When In2MnFeO6 (P-6m2) is calculated with PBE (remark: not the ground state), the density of states within about 0.4 eV of the Fermi energy is 0.201 states/eV per atom, the near-E_F spin polarization is -10.34 % and the largest atomic spin magnetic moment is 3.654 μB. We ran PBEsol on the (112̄0) surface plane of trigonal Cr₂NCl (P3m1) (film thickness 4.7 Å) (remark: doubtful) and found that its ionisation energy is 4.57 eV. We ran PBE on triclinic InGaAl₂N₄ (P1) and found that its formation energy referenced to the Cm phases of GaAlN₂ and InAlN₂ is 14.87 meV atom⁻¹. We ran HSE06@PBE on the (010) surface plane of orthorhombic zinc silicon nitride (Pna2₁) (film thickness 15.6 Å) and found that its computed min. direct gap is 4.329 eV. We ran PET-OMat-S (machine-learned potential) on a neutral nitrogen vacancy defect (VN) in cubic Ge₃N₄ (germanium(IV) nitride) (I4̄3d) (supercell of 28 atoms, under nitrogen-rich conditions) and found that its E_f is 2.18 eV. When C substituting for N (site 6 of 8) in GeSi5N8 (Pm) (1 in 24) is calculated with PBEsol, the net μ_spin per cell is 1 μB and the largest atomic spin magnetic moment is 0.347 μB. We ran PBE on As substituting for S (next to 1 Hg and 3 Mg) in MgHgS2 (R3m) (1 in 14) (remark: doubtful) and found that its net μ_spin per cell is 0.498 μB and its largest atomic spin magnetic moment is 0.127 μB. When the (112̄0) surface plane of hexagonal WCr₂P₃ (P6̄m2) (film thickness 6.2 Å) is calculated with r²SCAN (remark: doubtful), the work function is 4.68 eV. When orthorhombic ordered HgSe₀.₅Te₀.₅ (Pmc2₁) is calculated with PBEsol, the lattice constant a is 4.476 Å, the unit-cell edge length b is 7.731 Å, the unit-cell parameter c is 7.330 Å, the density is 7.957 g/cc, the mean distance to the closest neighbouring atom is 2.706 Å and the shortest interatomic contact is 2.668 Å. When tetragonal rutile vanadium dioxide is calculated with RPBE, the density of states within about 0.2 eV of the Fermi energy is 0.513 states/eV per atom, the near-E_F spin polarization is 99.13 % and the largest atomic spin magnetic moment is 1.075 μB. When orthorhombic MgZnGeO₄ (Imma) is calculated with rigid-ion Morse (force field), the volume is 10.2 A^3/atom. We ran HSEsol on tetragonal LaTeCl (P4/nmm) and found that its computed widest DOS gap near the Fermi level E_F is 1.204 eV and its computed energy separation between the highest filled and lowest empty states is 1.204 eV.